Calculated properties

Q: What does r²SCAN give for the (110) surface plane of Al20Cr2U in Fd-3m (half a plane of CrAl termination above 2 Al)?
A: The tensile surface stress averaged over directions is 2.2 N/m.

Task: estimate the r²SCAN result for the (010) surface plane of IrCuSr3O6 in C2/c (Sr2O2 termination above Sr).
Answer: surface energy 1.1 J/m²